Computed values

DFT (LDA) gives TaNb2CN2 (P-6m2) a DOS near E_F (about ±0.2 eV) of 0.394 states/eV per atom.

DFT-PBEsol predicts that NbGe2Sb (R3m) (on the lattice of VGe2Sb) has a DOS near E_F (about ±0.2 eV) of 0.489 states/eV per atom and a ⟨v_F⟩ of 3.785 10⁵ m/s.

DFT-PBE predicts that BeZn2 (Amm2) (+1% biaxial strain in the (100) plane, other dimensions held) has a DOS near E_F (about ±0.2 eV) of 0.209 states/eV per atom, an energy relative to the unstrained structure of 1.310 meV per atom and an avg. in-plane stress (+ = tension) of 1.871 GPa.

DFT-PBE predicts that IrCuAl (Fmmm) has a DOS near E_F (about ±0.2 eV) of 0.422 states/eV per atom.